DFT results

- one He atom on free-standing monolayer h-BN with a four-atom hole (one N and its three neighbours) whose 6 rim atoms each carry one H: r²SCAN+rVV10 (remark: r2SCAN+rVV10 missed its lab check on the few such cases measured) energy relative to the free gas (at the transition state for passing through) 0.226 eV, adsorption energy (in its physisorption well, negative if bound) -0.018 eV, barrier to pass through the sheet from its physisorption well 0.244 eV
- bare amorphous InGaZnO4, surface Zn atom (bonded to 3 O, and to Cl of the adsorbate; 1.6 Å below the adsorbate-free surface's top heavy atom) beside intact adsorbed TiCl4, coverage 0.86 per nm²: r²SCAN ΔSCF on r²SCAN+rVV10 geometries (remark: its lab check passed, but had no case like this; one small patch, and a learned potential made the glass) core-level Zn 2p3/2 binding-energy shift (relative to the substrate's own line) 0.51 eV, initial-state part of the Zn 2p3/2 shift (relative to the substrate's own line) 0.54 eV, final-state (screening) part of the Zn 2p3/2 shift (relative to the substrate's own line) -0.03 eV
- bare Ru(0001) versus methylated amorphous SiO2 (a model of SiOCH), with 2.8 Si-CH3 and 1.4 OH per nm², initial uptake of dicarbonyl(cyclopentadienyl)(ethyl)ruthenium after the inhibitor (dimethylamino)trimethylsilane (100 Pa; a full layer wherever it stays), precursor at 10 Pa: transition-state theory on optB88-vdW//r²SCAN+rVV10 (no better than guessing on published processes) (remark: r2SCAN+rVV10 missed its lab check on sticking probabilities; first steps on ideal surfaces, not a film's selectivity; one patch of a glass that a learned potential made; the slab may have a lower form; this approach missed its lab check on selectivity; uptake on Ru(0001) is rough) log10 of the uptake rate on Ru(0001) over that on SiOCH (150 °C) 11.0, log10 of the uptake rate on Ru(0001) over that on SiOCH (250 °C) 8.2, log10 of the uptake rate on Ru(0001) over that on SiOCH (350 °C) 6.7
- amorphous HfO2 bearing 6.7 fluorine atoms per square nanometer, butanethiol adsorbed, 1.19 nm² cell: r²SCAN+rVV10 (remark: includes a rearrangement of the surface; one patch of a glass that a learned potential made; the slab has a lower form) change in the cell's dipole moment on adsorption (positive if its positive end points outward) 0.40 e Å, zero-point correction to the adsorption energy 0.06 eV, harmonic entropy of adsorption (250 °C, 1 bar) -189 J/(mol K)
- gas-phase ion-pair formation e⁻ + Ta(allyl)Cl4 → Ta(allyl)Cl3⁺ + Cl⁻ + e⁻: ωB97M-V//ωB97X-D3(BJ) (remark: not checked against measurements) thermochemical threshold energy at 0 K 6.75 eV
- otherwise H-covered Si(001)-2×1, band of the antisymmetric deformation of CH3 bonded to Si (2 modes per cell) at the reacting site after the step SiH3CH3(g) → SiH2CH3* + H* (at the two atoms of one dimer (bare Ge and bare Ge)), 2.4 nm² cell: rev-vdW-DF2 (remark: the product may have lower forms) harmonic wavenumber (intensity-weighted mean) 1397 cm-1
- HfO2 on SiO2 (both amorphous), O atom (bonded to 1 Si at 1.64 Å and 2 Hf at 2.19 to 2.22 Å; 4.5 Å from the defect's centre; 0.9 Å into the amorphous HfO2 from the interface) at an O vacancy (charge 0; 3.1 Å into the amorphous SiO2 from the interface) in a stack: HSE06 ΔSCF (remark: atoms' shifts narrowly missed their lab check; one small model of the interface) core-level O 1s binding-energy shift (relative to the mean line inside the amorphous HfO2 without the defect) 0.88 eV
- interstitial C at the Σ23 (5 -14 3)/(-5 -13 6) asymmetric GB of bcc Mo, θ = 40.5°, site ranked 8 of 82 from the most stable by a learned potential, 0.66 solute atoms per nm²: r²SCAN shortest C-Mo distance 2.03 Å, Bader charge of the C solute -1.56 e, Voronoi volume of the C solute 9.3 Å³
- gas-phase reaction ZrCl3(NHEt) → ZrCl3(NH2) + C2H4: transition-state theory on CCSD(T)//PBE0-D3(BJ) (remark: not checked against measurements) log10 of the high-pressure rate constant in s⁻¹ (200 °C) -20.7, log10 of the high-pressure rate constant in s⁻¹ (300 °C) -14.6, log10 of the high-pressure rate constant in s⁻¹ (400 °C) -10.4
- interstitial N at the coincidence interface of B20 CoSi(001) with Ru(0001), one solute atom per 0.96 nm², matched at 5:15 surface cells, rotated by 11.6°, Ru strained by 2.5% and -1.4%: RPBE (remark: not checked against measurements; an idealized interface, with no sites tried inside the Ru; the interface was relaxed in a higher electronic state) segregation energy from an interstitial site in bulk CoSi (negative if bound) (most stable site) -2.03 eV
- O vacancy with added S near the amorphous HfO2/amorphous In3GaZn2O8 interface, 0.1 Å into the amorphous HfO2 from interface 1: TASK (remark: one site in one model; shallow levels aren't counted; includes a wider rearrangement of the stack) stable charge with the Fermi level at the VBM of amorphous In3GaZn2O8 4 e, stable charge with the Fermi level at the CBM of amorphous In3GaZn2O8 0.00 e
- pair of neutral Na and Hg atoms in vacuum, lowest electronic state found, classical scattering by the repulsive part of the potential, by centre-of-mass energy: scalar-relativistic MP2 (remark: not checked against measurements) momentum-transfer cross section (at 100 eV) 3.93 Å², momentum-transfer cross section (at 300 eV) 2.34 Å², momentum-transfer cross section (at 1000 eV) 1.19 Å²
- amorphous SiO2 with 4.1 OH per nm², P atom (in a molecule with no bond to the surface; bonded to 3 O and C) of intact adsorbed BuPO3H2, coverage 0.69 per nm²: r²SCAN ΔSCF on r²SCAN+rVV10 geometries (remark: its lab check passed, but had no case like this; one small patch, and a learned potential made the glass; the surface is metastable, as it has a lower form) core-level P 2p3/2 binding energy (from the vacuum level of the adsorbate-free surface, calibrated to one measured line) 139.42 eV
- Al7N8Sc in Cm, Ge at the Sc position, an ordered alloy, with the pure elements as reservoirs: rev-vdW-DF2 with HSE06 band edges (remark: not checked against measurements) formation energy with Fermi level in mid gap 2.37 eV, most stable charge with Fermi level in mid gap 1 e
- AsGa in F-43m, ordered substitutional alloy with Mg occupying 1/8 of the Ga sites, neutral Ga7MgAs8 cell of symmetry F-43m: PBEsol mean lattice constant a (of the host's cell) 5.699 Å
- rutile cell of 8 TiO2 formula units with 2 Ti replaced with Al and 1 O atom removed, lowest arrangement found, (101) film strained 50% of the way to the lattice of IrO2, space group P1, the ideal rutile cell's axes, single domain at 0 K and fixed strain: LDA (remark: the same calculation in r2SCAN+rVV10 missed its lab check; undoped rutile TiO2 comes out much too soft) lowest principal static permittivity 27.9, middle principal static permittivity 35.0, highest principal static permittivity 68.5
- w-AlN, pair made of an Al-site vacancy and O at the N position, charge +1, spin 3/2, about Cs symmetry, nucleus: O with 3 Al at 1.83 to 1.84 Å, part of the defect, 3.49 Å from the atom with the most spin: DD-PBE0 on HSE06 geometries (remark: a state with opposed spins is lower; the ground state is unsure) isotropic ¹⁷O hyperfine coupling a -0.95 MHz, axial ¹⁷O hyperfine coupling b (A∥ = a + 2b) -0.71 MHz, quadrupole coupling eQVzz/h of ¹⁷O 2.91 MHz, net spin on the atom (in its Voronoi cell) 0.014 electrons
- fluorosilicate glass (SiOF) with 7 atomic percent fluorine (model composition Si36F8O68), reaction Si-F + NH3 → Si-NH2 + HF of one molecule with one Si-F bond, at one 1.58 Å bond picked as typical, with the attacked Si bonded to F at 1.58, O at 1.60, O at 1.61 and O at 1.61 Å, and the leaving F to 1 Si: transition-state theory on r²SCAN+rVV10 (remark: not checked against measurements; the glass is a bond-switching model; no tunnelling or back reaction) log10 of the prefactor in s⁻¹ (including the zero-point term, 900 °C) 11.9
- rutile TiO2 supercell (16 formula units) with 1 La substituting for Ti and 1 F for O, lowest arrangement found, stress-free, space group Cm, the ideal rutile cell's axes a ≤ b: LDA (remark: the same calculation in r2SCAN+rVV10 missed its lab check; the rutile cell is partly reconstructed; the rutile cell can't hold a distortion that may lower it; the cell is polar, so this may be a frozen ferroelectric's response; undoped rutile TiO2 comes out much too soft) soft-mode frequency along a 65 cm-1, soft-mode frequency along b 65 cm-1, soft-mode frequency along c 67 cm-1, soft-mode share of the ionic permittivity along a 0.19, soft-mode share of the ionic permittivity along b 0.16, soft-mode share of the ionic permittivity along c 0.36
- CH4 adsorbed on Al-terminated γ-TiAl(110): optB88-vdW//rev-vdW-DF2 (remark: the same calculation in rev-vdW-DF2 missed its lab check on binding energies) harmonic free energy of adsorption at 10 Pa (200 °C) 0.65 eV, harmonic free energy of adsorption at 10 Pa (300 °C) 0.80 eV, harmonic free energy of adsorption at 10 Pa (400 °C) 0.95 eV
- wurtzite Al0.86Sc0.14N(0001) film sandwiched between two Cu(111) electrodes under short-circuit boundary conditions, 8 cation planes thick, ordered alloy with zigzag chains of the rarer cation, fcc Cu strained to fit the film, abrupt single-domain model: PBEsol with a finer k-mesh on r²SCAN+rVV10 geometries (remark: the same calculation in HSE06 missed its lab check) electron barrier (interface that the polarization points away from) 1.76 eV, electron barrier (interface that the polarization points toward) 1.67 eV, hole barrier (interface that the polarization points away from) 1.58 eV, hole barrier (interface that the polarization points toward) 1.68 eV
- rutile TiO2 with 2 Y for Ti and 1 O vacancy in 24 formula units, lowest arrangement found, stress-free, space group P1, the ideal rutile cell's axes a ≤ b: LDA (remark: the same calculation in PBEsol on the r2SCAN+rVV10 structure missed its lab check; the rutile cell can't hold a distortion that may lower it) optical permittivity along a 6.55, optical permittivity along b 6.57, optical permittivity along c 7.69
- CH3CH(CH3)OH adsorbed on Ir(111): optB88-vdW//rev-vdW-DF2 (remark: the same calculation in rev-vdW-DF2 missed its lab check on binding energies) harmonic free energy of adsorption at 10 Pa (200 °C) 0.33 eV, harmonic free energy of adsorption at 10 Pa (300 °C) 0.58 eV, harmonic free energy of adsorption at 10 Pa (400 °C) 0.83 eV
- the gas-phase dissociation IrF(CO) → Ir(CO) + F: PBE0-D3(BJ)//ωB97X-D3(BJ) (remark: not checked against measurements) bond dissociation energy at 0 K 4.18 eV
- Cl substituting for Mo at the metastable form of the coincidence interface of tetragonal MoSi2(110) with O-terminated α-quartz SiO2(0001), substituting on the most open Mo site, one solute atom per 1.59 nm², matched at 9:7 surface cells, rotated by 19°, SiO2 strained by 4.4% and 4%: r²SCAN (remark: not checked against measurements; an idealized interface, with no sites tried inside the SiO2; the partner has distorted; the clean interface may be only metastable; a lower, rearranged form isn't counted; the host has moments that may be an artifact; the solute relaxes over 1 Å off that site) segregation energy from a substitutional site in bulk MoSi2 (negative if bound) -5.61 eV
- gaseous HNsBu2, name: di-sec-butylamine: PBE0-D3(BJ)//ωB97X-D3(BJ) vertical ionization energy 8.07 eV, adiabatic ionization energy 7.41 eV
- antipolar Pbca phase of Hf0.5Zr0.5O2 with 6.25% Ge substitution on the cation sublattice, clamped to the polar phase's (001) plane at -2% biaxial strain, in its own lowest orientation, one quasi-random Hf15Zr15Ge2O64 cell: LDA (remark: not checked against measurements) shortest edge of the pseudocubic cell 4.877 Å, middle edge of the pseudocubic cell 5.056 Å, longest edge of the pseudocubic cell 5.110 Å
- the gas-phase reaction Al(nPr)3 → Al(nPr)2 + nPr: r²SCAN-D4//PBE0-D3(BJ) (remark: not checked against measurements) bond dissociation enthalpy at 298 K 297.7 kJ/mol
- AlN2Ti in I41/amd, F_i diffusion, at rest F takes a site of N and pushes that atom out, in the fastest direction, along [001], under 1 bar of F2, as if the solution stayed dilute and no compound formed: PBEsol + harmonic transition-state theory on rescaled r²SCAN geometries and vibrations (remark: not checked against measurements; reaching this path from the most stable site may cost more) log10 of the permeability in atoms/(m s) (100 °C) -24.3, log10 of the permeability in atoms/(m s) (400 °C) -5.9, log10 of the permeability in atoms/(m s) (800 °C) 2.8
- aqueous cleavage of the Si-C bond of Si(OH)3-C≡CH (a cluster model of a low-k film, as made or after a plasma) by HF, 3 further explicit waters, etchant at 1 mol/L, associative path: DLPNO-CCSD(T)/CBS//B3LYP-D4 plus ωB97M-V/SMD solvation (remark: this method missed its lab check) Gibbs energy barrier at 25 °C (largest rise from the reactants or any minimum reached first) 91.7 kJ/mol, log10 of the Eyring rate per bond in s⁻¹ (25 °C, 1 mol/L of etchant) -3.3
- the reaction CCCC* → CCC* + C* on Al-terminated RuAl(100): harmonic transition-state theory on r²SCAN+rVV10//rev-vdW-DF2 (remark: the same calculation in rev-vdW-DF2 missed its lab check on barriers) log10 of the forward rate constant in s⁻¹ (200 °C) -8.8, log10 of the forward rate constant in s⁻¹ (300 °C) -5.0, log10 of the forward rate constant in s⁻¹ (400 °C) -2.3, log10 of the backward rate constant in s⁻¹ (300 °C, per site at unit coverages) 5.5
- Si occupying Ti sites at the (011) twin plane in C54 TiSi2, 3.53 solute atoms per nm², with a the shortest axis and c the longest: r²SCAN shortest Si-Si distance 2.45 Å, shortest Si-Ti distance 2.87 Å, Bader charge of the Si solute -0.10 e, expansion normal to the boundary, relative to the clean one 0.11 Å